DFT results

Within MEAM (force field), tetragonal Ni₂MnFe in P4/mmm (remark: doubtful: it relaxed to a cell whose proportions differ from the given one's by over 8%; without LO-TO splitting) is found to have a highest phonon wavenumber at q = 0 (without LO–TO splitting) of 267 1/cm. trigonal Mn₃Ni₆InGa₂ in P-3m1 was studied in DFT-PBE (remark: without LO-TO splitting), where its highest phonon wavenumber at q = 0 (without LO–TO splitting) equals 254 1/cm. orthorhombic ordered TiGa₀.₅Al₀.₅ in Pmmm was studied in DFT-PBEsol (remark: without LO-TO splitting), where its highest phonon wavenumber at q = 0 (without LO–TO splitting) equals 323 1/cm. Within DFT-PBE, rhombohedral Li₂Ag in R3m (remark: without LO-TO splitting) is found to have a highest phonon wavenumber at q = 0 (without LO–TO splitting) of 354 1/cm. tetragonal Sc₃InAlN₅ in I4mm was studied in SevenNet-l3i5 (machine-learned potential) (remark: without LO-TO splitting), where its highest phonon wavenumber at q = 0 (without LO–TO splitting) equals 736 1/cm. Within DFT-PBEsol, hexagonal ordered Ta₀.₅Nb₀.₅N in P-6m2 (remark: without LO-TO splitting) is found to have a highest phonon wavenumber at q = 0 (without LO–TO splitting) of 665 1/cm. Within MACE-MPA-0 (machine-learned potential), orthorhombic ordered W₀.₇₅Mo₀.₂₅Si₂ in Cmmm (remark: without LO-TO splitting) is found to have a highest phonon wavenumber at q = 0 (without LO–TO splitting) of 400 1/cm. Within rigid-ion Morse (force field), trigonal CaZrO₃ in P3m1 (remark: without LO-TO splitting) is found to have a highest phonon wavenumber at q = 0 (without LO–TO splitting) of 757 1/cm. tetragonal LiO₄I in I4₁/a was studied in MACE-MPA-0+D3(BJ) (machine-learned potential) (remark: doubtful: it relaxed to a cell whose proportions differ from the given one's by over 8%; without LO-TO splitting), where its highest phonon wavenumber at q = 0 (without LO–TO splitting) equals 766 1/cm. Ti2Ni2GeSi in Pmn21 was studied in MACE-MPA-0 (machine-learned potential) (remark: without LO-TO splitting), where its highest phonon wavenumber at q = 0 (without LO–TO splitting) equals 369 1/cm. rhombohedral PbSnSTe in R3m was studied in PET-OMat-S (machine-learned potential) (remark: without LO-TO splitting), where its highest phonon wavenumber at q = 0 (without LO–TO splitting) equals 161 1/cm. Within PET-MAD-S 1.6 (machine-learned potential), monoclinic Ti₃CN₂ in C2/m (remark: without LO-TO splitting) is found to have a highest phonon wavenumber at q = 0 (without LO–TO splitting) of 623 1/cm. Within PET-OMat-S (machine-learned potential), trigonal SnGe₂SeTe₂ in P3m1 (remark: without LO-TO splitting) is found to have a highest phonon wavenumber at q = 0 (without LO–TO splitting) of 172 1/cm. Within MACE-MPA-0 (machine-learned potential), HfTiSi4 in F222 (remark: without LO-TO splitting) is found to have a highest phonon wavenumber at q = 0 (without LO–TO splitting) of 334 1/cm. Within DFT-PBEsol, orthorhombic IrNiGeSi in Pmm2 (remark: without LO-TO splitting) is found to have a highest phonon wavenumber at q = 0 (without LO–TO splitting) of 339 1/cm. Within DFT-PBEsol, Ba2SrSi6 in C2/m (remark: without LO-TO splitting) is found to have a highest phonon wavenumber at q = 0 (without LO–TO splitting) of 416 1/cm. monoclinic YSc₃In₂N₆ in C2/m was studied in PET-OMat-S (machine-learned potential) (remark: without LO-TO splitting), where its highest phonon wavenumber at q = 0 (without LO–TO splitting) equals 583 1/cm. Within PET-OMat-S (machine-learned potential), orthorhombic Nb₂WCN₂ in Amm2 (remark: without LO-TO splitting) is found to have a highest phonon wavenumber at q = 0 (without LO–TO splitting) of 634 1/cm. Within PET-OMat-S (machine-learned potential), PdNi2 in P-3m1 (remark: without LO-TO splitting) is found to have a highest phonon wavenumber at q = 0 (without LO–TO splitting) of 265 1/cm. tetragonal Ti₂VN₃ in I4/mmm was studied in PET-OMat-S (machine-learned potential) (remark: without LO-TO splitting), where its highest phonon wavenumber at q = 0 (without LO–TO splitting) equals 588 1/cm. Within DFT-PBE, tetragonal NiCuAl in I4mm (remark: without LO-TO splitting) is found to have a highest phonon wavenumber at q = 0 (without LO–TO splitting) of 296 1/cm. Within DFT-PBEsol, InBPSb in P3m1 (remark: without LO-TO splitting) is found to have a highest phonon wavenumber at q = 0 (without LO–TO splitting) of 658 1/cm. trigonal CrMoCN in P3m1 was studied in PET-OMat-S (machine-learned potential) (remark: without LO-TO splitting), where its highest phonon wavenumber at q = 0 (without LO–TO splitting) equals 632 1/cm. orthorhombic CaCdF₄ in Pmmn was studied in PET-MAD-S 1.6 (machine-learned potential) (remark: without LO-TO splitting), where its highest phonon wavenumber at q = 0 (without LO–TO splitting) equals 396 1/cm. Within MACE-MPA-0 (machine-learned potential), trigonal MgCdZn₂O₄ in P3m1 (remark: without LO-TO splitting) is found to have a highest phonon wavenumber at q = 0 (without LO–TO splitting) of 560 1/cm. CuSn4 in Ccce was studied in PET-OMAD-S (machine-learned potential) (remark: without LO-TO splitting), where its highest phonon wavenumber at q = 0 (without LO–TO splitting) equals 159 1/cm. monoclinic In₄Te₂SeS in Cm was studied in PET-MAD-S 1.6+D3(BJ) (machine-learned potential) (remark: without LO-TO splitting), where its highest phonon wavenumber at q = 0 (without LO–TO splitting) equals 259 1/cm. Within PET-OMAD-S+D3(BJ) (machine-learned potential), monoclinic ordered Sn₀.₅Ge₀.₅Se₂ in C2/m (remark: without LO-TO splitting) is found to have a highest phonon wavenumber at q = 0 (without LO–TO splitting) of 251 1/cm. Within Stillinger-Weber (force field), rhombohedral ordered ZnSe₀.₄Te₀.₆ in R3m (remark: without LO-TO splitting) is found to have a highest phonon wavenumber at q = 0 (without LO–TO splitting) of 316 1/cm. Within DFT-PBEsol, tetragonal Nb₂Cr₂CN in P4mm (remark: without LO-TO splitting) is found to have a highest phonon wavenumber at q = 0 (without LO–TO splitting) of 643 1/cm. rhombohedral InCu₃O₂ in R-3m was studied in DFT-PBE (remark: without LO-TO splitting), where its highest phonon wavenumber at q = 0 (without LO–TO splitting) equals 594 1/cm. Within MACE-MPA-0 (machine-learned potential), trigonal SnGe₂Se₂Te in P3m1 (remark: without LO-TO splitting) is found to have a highest phonon wavenumber at q = 0 (without LO–TO splitting) of 185 1/cm.